{"formula": "HfTi4S3Se7", "sg": "P3m1", "xc": "r2SCAN+D3(BJ)", "remark": "without LO-TO splitting", "highest-frequency Γ mode without LO–TO splitting [cm^-1]": 352}